crystal; symmetry; case; functional; remark; ΔE_sub [eV]
BaPtP; P2_13; substitutional Se on the P site, site fraction 1/8; r2SCAN+rVV10; doubtful: it includes the strain energy of another functional's geometry; 0.0
Ga6P5As; R3; substitutional Si on the Ga site (site 3 of 4), site fraction 1/12; SevenNet-0+D3(BJ) (machine-learned potential); -; 0.4
ordered BiSbS0.5Te2.5; Cm; substitutional Mg on the Sb site (site 1 of 2), site fraction 1/6; PBE+D3(BJ); -; -0.9
BaSrLiReO6; F-43m; substitutional Mo on the Re site, site fraction 1/4; GGA-PBE; doubtful; 0.2
TaMoS4; P-6m2; As substituting for S (next to 3 Ta), 1 in 16; PBE+D3(BJ); -; 2.4
ordered Ge0.75Si0.25; P-6m2; substitutional In on the Ge site (site 1 of 3), site fraction 1/24; GGA-PBEsol; -; 0.8
ScIn2AlO6; R3; substitutional Zn on the Al site, site fraction 1/4; GGA-PBE; -; 5.8
β-GaSe; -; substitutional Br on the Se site, biaxial ε∥ = +2.4% on (0001), doping level 1/16; SevenNet-l3i5+D3(BJ) (machine-learned potential); -; -0.1
1T-PtSe2; -; substitutional S on the Se site, site fraction 1/18; PET-OMat-S (machine-learned potential); doubtful: it includes the strain energy of another functional's geometry; 0.1
LaCu2Ge2; I4/mmm; substitutional Ru on the Cu site, site fraction 1/10; GGA-PBE; -; 0.2
ordered Cs0.25Rb0.75H; Pm-3m; substitutional K on the Cs site, site fraction 1/4; PET-OMat-S+D3(BJ) (machine-learned potential); -; -0.2
Sn2Si5Ge7; Cm; substitutional Ga on the Si site (site 3 of 5), site fraction 1/15; r2SCAN+rVV10; doubtful; -0.3